First-principles data

AlTaW4 (Cmmm) was studied in PET-OMAD-S (machine-learned potential), where its bulk modulus equals 230 GPa. Within PET-OMAD-S (machine-learned potential), AlIn2PSb2 (No. 119) is found to have a bulk modulus of 51 GPa. In4Ga2P3Bi3 (No. 25) was studied in PET-MAD-S 1.6 (machine-learned potential), where its bulk modulus equals 50 GPa. Ca3SSe2 (No. 164) was studied in GGA-PBEsol, where its bulk modulus equals 55 GPa.